Simulation summary

| crystal | symmetry | method | E − E(C2/m order, 46% unlike pairs) [meV per atom] |
|---|---|---|---|
| Sc3InN4 | I4/mmm | PET-MAD-S 1.6 (machine-learned potential) | 4.523 |